First-principles data

Formula  Method  Remark  Shortest bond from adsorbate Ir to surface Ir [Å]  Shortest bond from adsorbate C to surface Ir [Å]  Longest Ir-C bond length within the adsorbate [Å]  Longest C-O bond length within the adsorbate [Å]  Ir-O bond length within the adsorbate [Å]
Ir(CO)4/Ir(111) adsorption system  rev-vdW-DF2  a ligand is bound by another atom than usual; some starts fell apart, so it may be short-lived  2.69  2.01  2.06  1.24  2.32